Calculated properties

Task: estimate the Boltzmann equation in r²SCAN, with Al's mass set to 69.7 result for grossite CA2 (temperature: 300, mass of: Al, mass: 69.7).
Answer: coherence fraction κ_C/(κ_P + κ_C) at 300 K from r2SCAN BTE calculations with one element's mass modified 5.90 %, four-phonon scattering fraction for heat-carrying modes at 300 K from the Boltzmann transport equation with r2SCAN and an altered atomic mass for one element 6.1 %, κ-weighted median phonon MFP at 300 K with mass substitution on one element (Boltzmann transport, r2SCAN meta-GGA) 39.4 nm, κ_L along a at 300 K (BTE, r2SCAN, one element's mass modified) 7.53 W/m-K, b-axis lattice thermal conductivity at 300 K (BTE, r2SCAN) with the atomic mass of one element changed 7.06 W/m-K and κ_ph ∥ c (300 K, phonon BTE, DFT-r2SCAN, modified mass for one element) 10.39 W/m-K

Q: What does Boltzmann equation in r²SCAN, with Mg's mass set to 65.4 give for monoclinic MgBe2Te3 (space group #9) (temperature: 300, mass of: Mg, mass: 65.4)?
A: The coherence fraction κ_C/(κ_P + κ_C) at 300 K from r2SCAN BTE calculations with one element's mass modified is 1.14 %, the four-phonon scattering fraction for heat-carrying modes at 300 K from the Boltzmann transport equation with r2SCAN and an altered atomic mass for one element is 6.6 %, the κ-weighted median phonon MFP at 300 K with mass substitution on one element (Boltzmann transport, r2SCAN meta-GGA) is 187.5 nm, the κ_L along a at 300 K (BTE, r2SCAN, one element's mass modified) is 10.99 W/m-K, the b-axis lattice thermal conductivity at 300 K (BTE, r2SCAN) with the atomic mass of one element changed is 10.31 W/m-K and the κ_ph ∥ c (300 K, phonon BTE, DFT-r2SCAN, modified mass for one element) is 10.87 W/m-K.